| Formula | Case | Method | Remark | ΔE_seg from a substitutional site in bulk NiAl (negative = attractive) [eV] |
|---|---|---|---|---|
| NiAl (CsCl prototype), Σ5 (210)[001] symmetric tilt GB, S on Ni site | substituting for Ni 2.7 Å from the boundary plane, one solute atom per 0.73 nm² | DFT (r2SCAN) | not checked against measurements | -0.54 |